the reaction Ir(MeCp)(chd)* → Ir(MeCp)* + chd* on Ir(211) precovered with 5.5 H per nm² (1.82 nm² cell, chd: 1,3-cyclohexadiene) was studied in harmonic transition-state theory on optB88-vdW//rev-vdW-DF2 (remark: the same calculation in rev-vdW-DF2 missed its lab check on clean surfaces' barriers; may be too fast, as any rise to the separated fragments isn't counted), where its log10(reaction probability per collision from the gas) at 300 °C, site blocking by the layer ignored equals 0.0.
the reaction N2H4* → NH2NH* + H* on Ru(10-15) precovered with 8.9 O per nm² (1.35 nm² cell) was studied in harmonic transition-state theory on r2SCAN+rVV10//rev-vdW-DF2 (remark: the same calculation in rev-vdW-DF2 missed its lab check on clean surfaces' barriers; the layer rearranges into a higher form than its reference, and a lower one may exist; the search may have missed a lower arrangement of the layer; any barrier to entering the layer is left out), where its log10(reaction probability per collision from the gas) at 300 °C, site blocking by the layer ignored equals 0.0.
the splitting of an acac ligand from adsorbed Rh(acac)3, giving adsorbed Rh(acac)2 and co-adsorbed acac, on the rhodium (111) surface precovered with 1.3 acac per square nanometre (1.57 nm² cell, acac: acetylacetonate) was studied in harmonic transition-state theory on RPBE//rev-vdW-DF2 (remark: any barrier to entering the layer is left out; DFT didn't follow the whole path; may be too fast, as any rise to the separated fragments isn't counted; further bonds break past the saddle), where its log10(reaction probability per collision from the gas) at 300 °C, site blocking by the layer ignored equals -45.2.
the dissociation of adsorbed HCOOH into adsorbed HCOO and H on C6H6-precovered Mo(110) (1.7 C6H6 per nm²) (1.75 nm² cell) was studied in harmonic transition-state theory on optB88-vdW//rev-vdW-DF2 (remark: the same calculation in rev-vdW-DF2 missed its lab check on clean surfaces' barriers; any barrier to entering the layer is left out), where its log10(reaction probability per collision from the gas) at 300 °C, site blocking by the layer ignored equals 0.0.